Calculated properties

Compound & System & Method & Remark & XPS chemical shift of Ta 4f7/2 from the substrate component [eV] \\
\hline
clean (100) facet of the cubic polymorph of TaN (distorted structure) & surface Ta atom (bonded to 5 N, and to F of the adsorbate; 0.5 Å below the adsorbate-free surface's top heavy atom; one of 3 alike) beside reacted hexafluorobutadiene (split into C4F2 (on N and Ta) and 4 × F (on Ta)), adsorbed at an areal density of 0.65/nm² & RPBE ΔSCF on r²SCAN+rVV10 geometries & its lab check passed, but had no case like this; the thin slab distorts; the surface is metastable, as it has a lower form; the slab is probably too thin, so it may be 0.4 eV off; other products may be lower & 0.15 \\